Computed values

At the r2SCAN+SOC level, hillite (Ca2Zn(PO4)2·2H2O) shows a spin-splitting energy ΔE (VB) of 0.00 meV, a VB spin-splitting coefficient α of 0.00 eV Å, a magnitude of the conduction-band spin splitting of 0.00 meV and a conduction band spin splitting parameter αc of 0.00 eV Å.

According to r2SCAN+SOC, TlN2H6Cl (C2/c) has a spin-splitting energy ΔE (VB) of 0.00 meV, a VB spin-splitting coefficient α of 0.00 eV Å, a magnitude of the conduction-band spin splitting of 0.00 meV and a conduction band spin splitting parameter αc of 0.00 eV Å.

At the r2SCAN+SOC level, Ca2SrBaTe4 (P2/m) shows a spin-splitting energy ΔE (VB) of 0.00 meV, a VB spin-splitting coefficient α of 0.00 eV Å, a magnitude of the conduction-band spin splitting of 0.00 meV and a conduction band spin splitting parameter αc of 0.00 eV Å.

At the r2SCAN+SOC level, Y2SnS4 (C2/m) shows a spin-splitting energy ΔE (VB) of 0.00 meV, a VB spin-splitting coefficient α of 0.00 eV Å, a magnitude of the conduction-band spin splitting of 0.00 meV and a conduction band spin splitting parameter αc of 0.00 eV Å.

At the r2SCAN+SOC level, C12H9BrClN3O3 (Cc) shows a spin-splitting energy ΔE (VB) of 0.00 meV and a magnitude of the conduction-band spin splitting of 0.00 meV.

At the r2SCAN+SOC level, CrTlKO4 (Cmcm) shows a spin-splitting energy ΔE (VB) of 0.00 meV, a VB spin-splitting coefficient α of 0.00 eV Å, a magnitude of the conduction-band spin splitting of 0.00 meV and a conduction band spin splitting parameter αc of 0.00 eV Å.

According to r2SCAN+SOC, TiCuAgS3 (P2_1/m) has a spin-splitting energy ΔE (VB) of 0.00 meV, a VB spin-splitting coefficient α of 0.00 eV Å, a magnitude of the conduction-band spin splitting of 0.00 meV and a conduction band spin splitting parameter αc of 0.00 eV Å.

At the r2SCAN+SOC level, SrCu2GeS4 (Pmn21) shows a spin-splitting energy ΔE (VB) of 0.00 meV and a magnitude of the conduction-band spin splitting of 0.00 meV.